Calculated properties

crystal, case, functional, remark, result
S diffusion along the coincidence interface of Ir(111) with bcc Ta(110), "matched at 6:5 surface cells, rotated by 19.5°, Ta strained by 0.8% and -1.3%", RPBE, the same calculation in r2SCAN missed its lab check; an idealized interface, energy of the substitutional S above the most stable state of S there 0.16 eV
diffusion of S in the plane of the coincidence interface of Rh(111) with Si-terminated 3C-SiC(111), "coincidence-site match of 4:3 surface cells, θ = 30°, SiC strain 0.7%, 0.7%", DFT-PBEsol, the same calculation in r2SCAN missed its lab check; an idealized interface, energy of the substitutional S above the most stable state of S there 0.00 eV; energy of the pair of substitutional S and a vacancy on Rh sites above the most stable state of S there 1.08 eV; energy of the S interstitial or interstitialcy above the most stable state of S there 0.78 eV
intergranular diffusion of S along the Σ9 (114)[1-10] symmetric tilt boundary in bcc Mo, -, RPBE, the same calculation in r2SCAN missed its lab check, energy of the substitutional S above the most stable state of S there 0.39 eV; energy of the pair of substitutional S and a vacancy on Mo sites above the most stable state of S there 1.76 eV; energy of the S interstitial or interstitialcy above the most stable state of S there 0.00 eV